DFT results

Within r2SCAN+U, Mn2Ti3O8 (C2/m) is found to have an effective hole mass parallel to b of 2.5 m₀ and a hole mass along the a-axis of 4.6 m₀. Within r2SCAN+rVV10, MoV2O8 (Cm) is found to have a hole mass parallel to the c-axis of 1.5 m₀, an effective hole mass parallel to b of 2.8 m₀ and a hole mass along the a-axis of 32 m₀. C4H4N4O2Zn (P2_1/c) was studied in r2SCAN+rVV10, where its hole mass parallel to the c-axis equals 1.5 m₀, its hole effective mass perpendicular to the bc plane equals 7.1 m₀ and its effective hole mass parallel to b equals 7.7 m₀. Within DFT-r2SCAN, lithium samarium tungstate (LiSmW2O8) (P-1) is found to have a m*h (4° off [1−10]) of 3.2 m₀, a m*h (8° off [110]) of 5.2 m₀ and a m* of holes at 9° from the normal to (001) of 9.6 m₀. Within r2SCAN+U, V3O11P2 (P2_1/c) is found to have an effective hole mass parallel to b of 3.4 m₀. Within DFT-r2SCAN, PtLi5O4 (P-1) is found to have a m*h (7° off [10−1]) of 2.4 m₀, a m*h (22° off [101]) of 3.8 m₀ and a hole effective mass at 10° from the normal to the ac plane of 7.0 m₀. HgCs3H5 (I4/mcm) was studied in DFT-r2SCAN, where its m* of holes parallel to the (001) plane equals 0.98 m₀ and its hole mass parallel to the c-axis equals 0.84 m₀. Cs5OCl2F (Cmc21) was studied in r2SCAN+rVV10, where its hole mass along the a-axis equals 2.9 m₀. Within DFT-r2SCAN, WBa3O5Cl2 (Cmcm) is found to have a hole mass along the a-axis of 1.5 m₀ and a hole mass parallel to the c-axis of 2.1 m₀. Within DFT-r2SCAN, potassium lutetium tungstate (KLuW2O8) (C2/c) is found to have a mh* (7° from c) of 3.7 m₀, a hole effective mass at 7° from the a* axis of 6.2 m₀ and an effective hole mass parallel to b of 23 m₀. YBO2Te (Cmc2_1) was studied in DFT-r2SCAN, where its hole mass parallel to the c-axis equals 0.26 m₀ and its hole mass along the a-axis equals 0.64 m₀. Within DFT-r2SCAN, PuRb2Si3O9 (P6_3/m) is found to have a hole mass parallel to the c-axis of 3.1 m₀. Al2AuCuSe4 (I-42m) was studied in DFT-r2SCAN, where its m* of holes parallel to the (001) plane equals 0.86 m₀ and its hole mass parallel to the c-axis equals 0.83 m₀. Within DFT-r2SCAN, cesium aluminum molybdate (CsAlMo2O8) (P-3m1) is found to have a m* of holes parallel to the (001) plane of 2.2 m₀. Within r2SCAN+rVV10, Tl2RbSF (P2_1/m) is found to have a hole effective mass at 6° from the a axis of 1.0 m₀, an effective hole mass parallel to b of 1.7 m₀ and a m* of holes at 6° from the normal to (001) of 2.3 m₀. Within DFT-r2SCAN, barium bismuth oxyborate (BaBiBO4) (P2_1/m) is found to have a hole effective mass at 11° from the a axis of 1.5 m₀, an effective hole mass parallel to b of 5.2 m₀ and a m* of holes at 11° from the normal to (001) of 11 m₀.